GaPoBr (P21/c), Po vacancy, in the growth that favours it most / r2SCAN+rVV10 with HSE06 band edges (remark: further charges may be stable) / energy of defect formation with the Fermi level at the gap centre 1.50 eV